DFT results

1. molybdenum vanadium sulfide MoVS4 (space group P-6m2), Sc_V, 1 in every 4 substituted: DFT-LDA (remark: doubtful: a missing or small moment may come from starting with too little spin, or none) density of states within about 0.4 eV of the Fermi energy 0.371 states/eV per atom
2. L10 NiCu (space group P4/mmm), Zn_Cu, 1 in every 16 substituted: GGA-PBEsol a 2.478 Å, c-axis lattice parameter 3.525 Å, average of the 12 shortest interatomic distances from the doping site 2.493 Å, volume change per atom 0.420 %
3. Au-Cu-Sn compound AuCu3Sn4 (space group C2/m), (010)-oriented surface, film thickness 4.2 Å: GGA-PBEsol (remark: doubtful) density of states within about 0.2 eV of the Fermi energy 0.373 states/eV per atom
4. Cs4Hg2Te3S (space group Pm): GGA-PBEsol (remark: doubtful) directionally averaged hole effective mass (harmonic mean) 1.820 m0
5. WMoCuAl5 (space group Cmmm), neutral N interstitial, under +1.5% of biaxial strain in the (110) plane (on the ordered crystal's own axes), 32-atom cell, from the pure elements: GGA-PBE ΔE_f 0.56 eV
6. hafnium niobium carbide HfNbC2 (space group R-3m), (11-20)-oriented surface, film thickness 4.8 Å: rev-vdW-DF2 (remark: doubtful: it includes the strain energy of another functional's geometry) E_surf 3.80 J m⁻²
7. lithium niobium bismuth oxide Li2NbBiO6 (space group R-3), (11-20)-oriented surface, film thickness 10.4 Å: GGA-PBEsol electron affinity χ 6.26 eV
8. BaSrTi2O6 (space group R3m), neutral O vacancy (5-fold site), 40-atom cell: GGA-PBEsol mean outward displacement of first-shell atoms from the defect site 0.104 Å, displacement d_max of the most displaced host atom 0.172 Å